First-principles data

At the r²SCAN+rVV10 level, P1 S2 Se2 Y1 in P-1 shows a mean Y on-site force constant of 123 N/m, a mean P on-site force constant of 340 N/m, a mean Se on-site force constant of 125 N/m and a mean S on-site force constant of 156 N/m.

According to r²SCAN, Au1 Ge1 S3 Y1 in Pnma has a mean Y on-site force constant of 121 N/m, a mean Au on-site force constant of 109 N/m, a mean Ge on-site force constant of 81 N/m and a mean S on-site force constant of 117 N/m.

According to r²SCAN, LaRhO3 (lanthanum rhodate) in Pnma has a mean La on-site force constant of 181 N/m, a mean Rh on-site force constant of 409 N/m and a mean O on-site force constant of 175 N/m.

At the r²SCAN+rVV10 level, Ag3 S3 Se1 V1 in R3m shows a mean Ag on-site force constant of 74 N/m, a mean V on-site force constant of 280 N/m, a mean Se on-site force constant of 132 N/m and a mean S on-site force constant of 149 N/m.

According to r²SCAN, B2 F3 Gd3 O6 in C2/c has a mean Gd on-site force constant of 224 N/m, a mean B on-site force constant of 608 N/m, a mean O on-site force constant of 323 N/m and a mean F on-site force constant of 83 N/m.

At the r²SCAN level, GaNbO4 (gallium niobate) in C2/m shows a mean Ga on-site force constant of 267 N/m, a mean Nb on-site force constant of 597 N/m and a mean O on-site force constant of 246 N/m.

According to r²SCAN+U, NiTiTeO6 in P-31c has a mean Ni on-site force constant of 121 N/m, a mean Ti on-site force constant of 350 N/m, a mean Te on-site force constant of 732 N/m and a mean O on-site force constant of 240 N/m.

At the r²SCAN level, CrN (chromium nitride) in Cmcm shows a mean Cr on-site force constant of 285 N/m and a mean N on-site force constant of 262 N/m.